[rigid-ion Morse (force field)] Ti₃Sr₂BaO₉ in P4/mmm, no. 123, (100) biaxial strain, ε = +1%: volume = 12 Å³/atom